Calculated properties

Compound; Space group; System; Functional; Remark; Result
AlN(0001) with three of every four top Al atoms bonded to OH and the fourth to H₂O; -; recoil ejection of H from the surface, H recoil perpendicular to and away from the surface, outermost site, 1 H–O surface bond, cell area 1.00 nm², 0 K; r²SCAN molecular dynamics; "not checked against measurements; from the kinematics of one elastic head-on hit from behind, so not a sputtering threshold"; "minimum He ion energy to give the threshold recoil 9.40 eV; minimum Ne ion energy to give the threshold recoil 33.3 eV; minimum Ar ion energy to give the threshold recoil 62.9 eV; minimum Kr ion energy to give the threshold recoil 129 eV; minimum Xe ion energy to give the threshold recoil 200 eV; minimum electron energy to give the threshold recoil 2.77 keV"
Si(111) with 100% of its topmost atoms present as Si–H (one H each); -; "band of the torsion of CH3 bonded to N (mixed with the Hf-N stretch of N bonded to two C and Hf; torsion of CH3 bonded to C; one mode per cell) at the reacting site after the step Si-H* + Hf(NEtMe)4 → Si-Hf(NEtMe)3* + HNEtMe, lateral cell size 1.2 nm²"; DFT-PBEsol; the product may have lower forms; harmonic wavenumber 287 cm-1
zirconium diboride (ZrB₂); P6/mmm; vacancy-mediated rhenium diffusion, at a Zr lattice site with a paired Zr vacancy, rich limits bounded by the pure elements or by spontaneously forming vacancies, no competing compounds included; PBEsol on r²SCAN geometries; "the same calculation in r2SCAN missed its lab check; may not be converged with the cell's size; diffusion in real samples may be far faster"; "activation energy of diffusion with equilibrium vacancies (Zr-rich) 11.10 eV; activation energy of diffusion with equilibrium vacancies (B-rich) 7.86 eV"
interstitial H in the subsurface of Si/Ti-terminated TiSi(210); -; axes b < c < a, 1.0 H atoms/nm², most stable site up to 2.15 Å deep; rev-vdW-DF2; -; "vibrational frequency of H in the fixed host (lowest of three modes) 885 cm⁻¹; vibrational frequency of H in the fixed host (middle of three modes) 1044 cm⁻¹; vibrational frequency of H in the fixed host (highest of three modes) 1111 cm⁻¹"
gaseous CClBrI2; -; name: bromochlorodiiodomethane; binary-encounter-Bethe (BEB) theory on G0W0 levels//ωB97X-D3(BJ); not checked against measurements; "total electron-impact ionization cross section at 10 eV 0.118 Å²; total electron-impact ionization cross section at 12 eV 1.78 Å²; total electron-impact ionization cross section at 15 eV 5.24 Å²; total electron-impact ionization cross section at 20 eV 10.4 Å²; total electron-impact ionization cross section at 30 eV 16.4 Å²; total electron-impact ionization cross section at 50 eV 20.2 Å²"
alpha-quartz silica; -; complex of aluminum on the silicon site and a lithium interstitial defect, charge -1, spin 1/2, about C1 symmetry, nucleus: O with 2 Si at 1.66 to 1.73 Å and 1 Li at 1.83 Å, 1.73 Å from the atom with the most spin; r²SCAN on HSE06 geometries; "this charge is never the stable one; in a test radical the isotropic part was over 25% off the all-electron value"; "isotropic ¹⁷O hyperfine coupling a -163 MHz; axial ¹⁷O hyperfine coupling b (A∥ = a + 2b) -30.1 MHz"
InGaZnO₄ in a low-density amorphous state at 4.75 g/cm³; -; "Ga atom (neighbours O at 1.81, 1.84 and 1.92 Å; H at 1.63 Å; nearest metal Zn at 2.95 Å; 1.63 Å from the defect) at an O vacancy with one H 4.1 Å away (charge +1; as H on metal; the missing O was bonded to 2 Ga and 1 Zn; the metals nearest to the vacant site are Zn at 2.0 Å, Ga at 2.5 Å, Ga at 3.3 Å, In at 3.6 Å and In at 3.7 Å)"; HSE06 ΔSCF on r²SCAN geometries; "not checked against measurements; a learned potential made the glass; includes a lasting rearrangement of the glass; without the cell's charged background, about 0.2 eV higher per unit of positive charge"; core-level Ga 2p binding-energy shift (relative to its element's mean in the defect-free film) 0.49 eV
β-Si₃N₄(0001) with 6.0 NH₂/nm² and 6.0 NH/nm²; -; "band of the N-H stretch of hydrogen-bonded NH2 bonded to Si (the higher in wavenumber of 2 such; one mode per cell) at the reacting site before the step N-H* + N-Hf(NH2)3* → (N)2Hf(NH2)2* + NH3 (earlier: HfCl4 binds at N-H and loses Cl as HCl, then NH3 replaces the grafted group's Cl with NH2, releasing HCl (three times)), lateral cell size 1.5 nm²"; r²SCAN+rVV10; "such values missed their lab check in r2SCAN+rVV10; rough for a hydrogen-bonded group"; anharmonic wavenumber (Morse estimate) 3154 cm-1
Ir; Fm-3m; Ti-H pair (Ti on Ir's site and interstitial H), 108-site supercell, 1.85 Å apart, sharing 3 host neighbours, H beside 3 Ir; DFT-r2SCAN; not checked against measurements; binding energy (positive if they attract) 0.059 eV
c-boron nitride; -; copper on the boron site, charge state -1, 1 unpaired electron; DFT-r2SCAN; rough, as its electronic state depends on the k-points; displacement of Cu from the lattice site 0.00 Å
hexagonal lanthana; P-3m1; complex of fluorine on the oxygen site and the oxygen vacancy, charge -1, spin 1, on the O site with 6 La at a mean 2.73 Å and the O site with 4 La at a mean 2.39 Å, about Cs symmetry, nucleus: La with 6 O at 2.38 to 2.85 Å, 3.68 Å from the atom with the most spin; DFT-HSE06; "hardly checked against measurements for such a metal; the orbital term is left out, and may be large; the isotropic part lacks core polarization"; "isotropic ¹³⁹La hyperfine coupling a -8.16 MHz; axial ¹³⁹La hyperfine coupling b (A∥ = a + 2b) 3.48 MHz"
reaction Rh(cod)(Cp)* → Rh(cyclo[CH2CH2CHCHCH2CHCHCH])(Cp)* + H* on Rh(211) precovered with 7.3 CO per nm²; -; 1.78 nm² cell, cod: 1,5-cyclooctadiene; harmonic transition-state theory on RPBE//rev-vdW-DF2; "the barrier may be far too high, as the path may not begin at the reactant's lowest pose; may be too fast, as any rise to the separated fragments isn't counted"; log10 of the reaction probability per collision from the gas (300 °C, if the layer doesn't block it) -40.3